Simulation summary

4H-SiC in P63mc, vacancy of Si next to interstitial F, 4H polytype, charge -2, spin 1/2, on the quasi-cubic site of Si, about Cs symmetry, nucleus: C with 3 Si at 1.77 Å, 3.55 Å from the atom with the most spin, mean of 2 alike | DD-PBE0 on HSE06 geometries | isotropic ¹³C hyperfine coupling a: 9.48 MHz | axial ¹³C hyperfine coupling b (A∥ = a + 2b): 6.43 MHz | net spin on the atom (in its Voronoi cell): 0.065 electrons